DFT results

RPBE-D3//r2SCAN+rVV10 gives AlMe3 adsorbed on fluorinated bixbyite Y2O3(111), with 3.1 bridging F per nm² (0.52 intact molecules per nm²) (remark: not checked against measurements; counts from the monomer, though the vapour can be largely dimers) an adsorption energy (negative if bound) of -2.03 eV.
transition-state theory on ωB97M-V//r2SCAN+rVV10 predicts that the reaction [C2H3O2]* + Ru(cymene)(chd) → [C2H3O2]Ru(cymene)* + chd (Ru(cymene)(chd) = (1,3-cyclohexadiene)(p-cymene)ruthenium) at a full inhibitor layer of acetic acid (bound by AcOH + OH* → C2H3O2* + H2O; 3.4 per nm²), less one molecule per cell, on amorphous SiO2 surface bearing 4.1 OH groups per nm² (10 Pa gas pressure, 1.45 nm² cell) (remark: not checked against measurements; from a constrained structure, not a true saddle; one patch of a glass that a learned potential made; the slab has a lower form; the true top may be higher; with estimated vibrations) has a log10 of the net rate per site in s⁻¹, ignoring competing reactions (150 °C) of -32.5, a log10 of the net rate per site in s⁻¹, ignoring competing reactions (250 °C) of -26.8 and a log10 of the net rate per site in s⁻¹, ignoring competing reactions (350 °C) of -22.9.
harmonic transition-state theory on rev-vdW-DF2 predicts that Pt(CO)2* → Pt(CO)* + CO* on Si-terminated PtSi(011) (lattice parameters b < a < c) (remark: this method missed its lab check on barriers) has a log10 of the forward rate constant in s⁻¹ (200 °C) of 5.7, a log10 of the forward rate constant in s⁻¹ (300 °C) of 6.9, a log10 of the forward rate constant in s⁻¹ (400 °C) of 7.7 and a log10 of the backward rate constant in s⁻¹ (300 °C, per site at unit coverages) of 9.5.
r2SCAN+rVV10 gives a polar tetragonal (P4mm) PbTiO3(001) slab between the (001) faces of two short-circuited silver electrodes (17 cation planes thick, ending in PbO, fcc Ag strained to fit the film, abrupt single-domain model, planes counted from the interface that the polarization points away from) (remark: not checked against measurements; the electrode is strained by up to 5.0%) a mean cation Bader charge in cation plane 7 of 1.44 e, a mean cation Bader charge in cation plane 8 of 2.31 e, a mean cation Bader charge in cation plane 9 of 1.44 e, a mean cation Bader charge in cation plane 10 of 2.31 e, a mean cation Bader charge in cation plane 11 of 1.44 e and a mean cation Bader charge in cation plane 12 of 2.31 e.
CCSD(T)//ωB97X-D3(BJ) predicts that the gas-phase dissociative ionization e⁻ + CoCl3 → CoCl2⁺ + Cl + 2 e⁻ (remark: not checked against measurements) has a thermochemical threshold energy at 0 K of 12.43 eV.
optB88-vdW//r2SCAN+rVV10 predicts that HfCl4 adsorbed on a full inhibitor layer of 3-hexyne (bound by hexyne + H* → C6H11*; 2.5 per nm²) on amorphous HfO2 surface bearing 6.7 OH groups per nm² (1.19 nm² of surface per supercell) (remark: not checked against measurements; one patch of a glass that a learned potential made) has a molecular adsorption energy (negative if bound) of -1.40 eV.
ωB97X-D3(BJ) gives gaseous BF3(NCMe)⁺ (doublet, in loosely held pieces, cation of: (acetonitrile)trifluoroboron) a Hirshfeld charge on the B atom of 0.47 e, a least positive Hirshfeld charge on one F atom of -0.11 e, a most positive Hirshfeld charge on one F atom of -0.10 e, a Hirshfeld spin population on the B atom of 0.00, a lowest Hirshfeld spin population on one F atom of 0.00 and a highest Hirshfeld spin population on one F atom of 0.08.
PBEsol (partly with r2SCAN force constants) + T-matrix and Boltzmann transport predicts that a substitutional erbium impurity at the zinc site in IGZO (R3m) (single-mode RTA at T = 300 K, ordered approximant, net defect charge +1 e, 1×10²⁶ defects/m³, e-ph scattering omitted) (remark: the same calculation in r2SCAN missed its lab check on dopants that give free carriers; the defect's scattering is probably a little low; the real, disordered material conducts heat much less well) has a phonon frequency (below which 50% of the heat is carried) of 1.3 THz and a phonon mean free path (below which 50% of the heat is carried) of 210 nm.
B2GP-PLYP-D3(BJ)//ωB97X-D3(BJ) gives the gas-phase ion-pair formation e⁻ + AlH(OMe)2 → AlH(OMe)⁺ + OCH3⁻ + e⁻ (remark: not checked against measurements) a thermochemical threshold energy at 0 K of 10.21 eV.
GGA-PBEsol predicts that L12 Pt3Zn has a lattice constant a of 3.875 Å. Experiment gives Pt3Zn (Pm-3m) a = 3.893 Å (AuCu3 I type (L1_2)).
r2SCAN + a Boltzmann size-effect model gives LaOs2Si2 (I4/mmm) ((110) top surface, current in that plane and perpendicular to [1-11], single crystal with fully diffuse surfaces) (remark: not checked against measurements; its bulk resistivity comes from a calculation that missed its lab check) a square-wire resistivity at 295 K (5 nm wide) of 63.9 μΩ cm, a square-wire resistivity at 295 K (10 nm wide) of 42.9 μΩ cm and a square-wire resistivity at 295 K (20 nm wide) of 32.3 μΩ cm.
ωB97M-V/SMD//B3LYP-D4 predicts that the cleavage of the Si–C bond in Si(OH)3-CH(SiH3)2 (model cluster for SiC or SiCO) by aqueous OH⁻ (3 additional explicit H₂O, etchant at 1 mol L⁻¹, associative reaction path) (remark: this method missed its lab check) has a Gibbs energy barrier at 25 °C (largest rise from the reactants or any minimum reached first) of 75.1 kJ/mol, a log10 of the Eyring rate per bond in s⁻¹ (25 °C, 1 mol/L of etchant) of -0.4 and a log10 of the second-order Eyring rate constant per bond in L mol⁻¹ s⁻¹ (25 °C, dilute limit) of 1.6.
transition-state theory on rev-vdW-DF2//r2SCAN+rVV10 (no better than guessing on published processes) predicts that the initial uptake of MoO2Cl2 after the inhibitor (dimethylamino)trimethylsilane (100 Pa; a layer with a one-molecule gap in each cell wherever it stays, which leaves bare HfO2 with none) on bare Mo(110) versus bare amorphous HfO2 (gas-phase precursor at a pressure of 10 Pa) (remark: this method missed its lab check on sticking probabilities; first steps on ideal surfaces, not a film's selectivity; one patch of a glass that a learned potential made; this approach missed its lab check on selectivity; uptake on Mo(110) may be too high; uptake on bare HfO2 may be too high) has a log10 of the uptake rate on Mo(110) over that on bare HfO2 (250 °C) of 0.0 and a log10 of the uptake rate on Mo(110) over that on bare HfO2 (400 °C) of 0.0.
optB88-vdW//rev-vdW-DF2 predicts that NH2 adsorbed on Rh(111) precovered with 4.0 C per nm² (1.01 nm² cell) (remark: the same calculation in rev-vdW-DF2 missed its lab check on clean surfaces) has a formation energy (against NH3(g) and H2(g)) of -0.32 eV and a change in adsorption energy from the clean surface (positive if weaker) of 0.16 eV.
r2SCAN-D4//ωB97X-D3(BJ) predicts that the gas-phase dissociative ionization e⁻ + ReO(OMe) → ReO + OCH3⁺ (rearranged) + 2 e⁻ (remark: not checked against measurements; a ground state's spin is unsure; lacks the spin-orbit correction) has a thermochemical threshold energy at 0 K of 12.14 eV.
r2SCAN + T-matrix and Boltzmann transport predicts that a substitutional tin impurity at the carbon site in 4H-carborundum (P63mc) (polytype 4H, site C_h, q = +1, unpaired electrons: 1, N_def = 1E20 cm^-3, carrier scattering excluded, direction-averaged) (remark: this method missed its lab check on dopants that give free carriers; the defect's scattering is probably a little low; leaves out scattering by the defect's spin or reorientation; rough, as its electronic state depends on the k-points) has a reduction of the lattice thermal conductivity at 300 K of 72 % and an added thermal resistivity at 300 K of 5.9 m K/kW.
r2SCAN with HSE06 band edges predicts that a substitutional tin impurity at the sulfur site in hawleyite (cadmium monosulfide) has a transition level above valence band (+1/0) of 1.38 eV, a transition level below conduction band (+1/0) of 0.73 eV, a transition level above valence band (0/-1) of 1.94 eV and a transition level below conduction band (0/-1) of 0.17 eV.
r2SCAN+rVV10 predicts that Mo(CO)6 adsorbed on a full inhibitor layer of methanethiol (bound by MeSH → CH3S* + ½ H2; 7.8 per nm²) on bare molybdenum(110) (1.54 nm² of surface per supercell) has a shortest distance from the molecule's O to an inhibitor's H of 2.61 Å, a height of the precursor's Mo above the undisturbed layer's top heavy atom of 4.1 Å and a net Bader charge of the adsorbed molecule of -0.17 e.
r²SCAN gives H interstitial in amorphous In-Zn-O (In:Zn = 1:1) (q = -1, H–Zn = 1.66 Å, H–In = 1.88 Å, nearest O at 2.62 Å from H) (remark: a learned potential made the glass; this method's wavenumbers just missed their lab check) a highest harmonic wavenumber of H of 1602 cm-1 and a Bader charge of H of -0.43 e.
r2SCAN+rVV10//rev-vdW-DF2 gives the reaction PH* → H* + P* on Mo/N-terminated β-Mo2N(001) (remark: the same calculation in rev-vdW-DF2 missed its lab check; the program warned about an electronic state; the saddle is mainly another motion than the bond's breaking) an activation barrier from the adsorbed reactant of 0.28 eV.
optB88-vdW//r2SCAN+rVV10 gives the reaction Ru(tmm)(CO)3 → Ru(CO)3* + tmm* (Ru(tmm)(CO)3 = tricarbonyl(trimethylenemethane)ruthenium) on clean C54-TiSi2(001) surface (1.57 nm² of surface per supercell) (remark: r2SCAN+rVV10 missed its lab check on barriers; from a constrained structure, not a true saddle; the slab has a lower form) an activation barrier (from the adsorbed state) of 0.21 eV and a transition-state energy (relative to the separated reactants) of -2.43 eV.
PBEsol ΔSCF on r2SCAN+rVV10 geometries predicts that a C atom (bonded to 3 H and In; one of 3 alike) of intact adsorbed InMe3 on TiN(100) (clean surface) (adsorbate coverage of 0.86 per nm²) (remark: not checked against measurements; the hole is probably overscreened in this small cell) has a core-level C 1s binding-energy shift (relative to C bonded to 3 H and In in gaseous InMe3, after adding the adsorbate-free surface's work function) of -2.08 eV.
harmonic transition-state theory on rev-vdW-DF2 predicts that the elementary step SiHCl3* → SiHCl2* + Cl* on the Si-terminated (210) surface of HfSi (cell with b < c < a) (remark: this method missed its lab check on barriers; the barrier may be too low, as DFT didn't follow the whole path; it probably has a faster way to split) has a log10 of the forward rate constant in s⁻¹ (200 °C) of 11.4, a log10 of the forward rate constant in s⁻¹ (300 °C) of 11.6, a log10 of the forward rate constant in s⁻¹ (400 °C) of 11.7, a log10 of the backward rate constant in s⁻¹ (300 °C, per site at unit coverages) of 3.3 and a log10 of the reaction probability per collision from the gas (300 °C) of 0.0.
HSE06 ΔSCF on r2SCAN geometries predicts that P on N's site next to a vacancy of N in wurtzite GaN (P63mc) (charge -1, atom: P with 4 Ga at 2.22 to 2.29 Å, part of the defect) (remark: such values missed their lab check, which had only other elements) has a core-level P 2p binding-energy shift (relative to P on Ga's site at charge +2) of -6.52 eV.